PBEsol on r²SCAN+rVV10 geometries predicts that anatase TiO$_{2}$ co-doped with 1 N substituting for O and 1 interstitial H per 8 formula units (lowest arrangement found, stress-free, space group Cm, the ideal anatase cell's axes a ≤ b) (remark: not checked against measurements) has an a-axis Born effective charge averaged over the N atoms of -1.30 e, an average Born effective charge of N along the b axis of -4.81 e, an average Born effective charge of N along the c axis of -2.64 e, an a-axis Born effective charge averaged over the H atoms of 0.53 e, an average Born effective charge of H along the b axis of 0.25 e and an average Born effective charge of H along the c axis of 0.37 e.
PBEsol on r²SCAN+rVV10 geometries gives (Ta, N) co-substituted perovskite SrTiO$_{3}$ (1 Ta on Ti sites and 1 N on O sites per 4 formula units) (lowest arrangement found, stress-free, space group P4, pseudocubic axes a ≤ b ≤ c) (remark: not checked against measurements) an a-axis Born effective charge averaged over the N atoms of -2.34 e, an average Born effective charge of N along the b axis of -2.34 e and an average Born effective charge of N along the c axis of -7.26 e.